DFT results

Q: What does PBEsol on HSE06 geometries give for the point defect Re_Si in 4H-SiC (space group No. 186) (4H polytype, charge +2, spin 1/2, on the quasi-cubic site of Si, about C1 symmetry, nucleus: Si with 4 C at 1.87 to 1.94 Å, 3.18 Å from the atom with the most spin) (remark: the isotropic part lacks core polarization)?
A: The isotropic ²⁹Si hyperfine coupling a is -29.2 MHz and the axial ²⁹Si hyperfine coupling b (A∥ = a + 2b) is -2.82 MHz.

Task: estimate the DD-PBE0 on HSE06 geometries result for a nearest-neighbor C_N–Si_N pair in beta-Si₃N₄ (charge +1, spin 1/2, on the N site with 3 Si at a mean 1.73 Å and the N site with 3 Si at a mean 1.73 Å, about C1 symmetry, nucleus: Si with 3 N at 1.73 to 1.76 Å and 1 C at 1.86 Å, 2.88 Å from the atom with the most spin) (remark: this charge is never the stable one; the isotropic part lacks core polarization).
Answer: isotropic ²⁹Si hyperfine coupling a -23.9 MHz and axial ²⁹Si hyperfine coupling b (A∥ = a + 2b) -1.50 MHz